PBE predicts that Ba2PbHfO6 (P4/mmm) has a formation energy of -2.49 eV per atom.